Simulation summary

Compound; Symmetry; Case; Theory; Remark; Result
ZrSiO4; I41/amd; vacancy of Zr, charge -1, spin 1/2, about C1 symmetry, nucleus: Si with 4 O at 1.63 Å, 3.47 Å from the atom with the most spin; HSE06 hybrid DFT; "this charge is never the stable one; the state is in doubt"; net spin within the atom's Voronoi cell 0.000 electrons
c-silicon; -; substitutional Se adjacent to substitutional S, charge +1, spin 1/2, about C3v symmetry, nucleus: Si with 4 Si at 2.35 to 2.37 Å, 5.9 Å from the atom with the most spin, mean of 6 alike; HSE06 hybrid DFT; "probably depends on the cell's size; sensitive to the k-mesh"; "net spin within the atom's Voronoi cell 0.007 electrons; atomic s spin population ρs (PAW sphere) 0.001 electrons; integrated p spin density inside the atomic PAW sphere 0.001 electrons"